{"compound": "Ir(111)-(2×2) with 0.25 ML of O in fcc sites", "system": "surface Ir atom (bonded to O and 9 Ir, and to Br of the adsorbate; 1.1 Å below the adsorbate-free surface's top heavy atom) beside intact adsorbed SiBr4, adsorbate coverage of 0.98 per nm²", "method": "RPBE ΔSCF on r2SCAN+rVV10 geometries", "remark": "its lab check passed, but had no case like this; at best metastable, as a reacted form is lower", "E_B(Ir 4f7/2) (E_F = 0, calibrated to one experimental line) [eV]": 60.75, "Ir 4f7/2 chemical shift referenced to the substrate's own Ir 4f7/2 line [eV]": -0.06}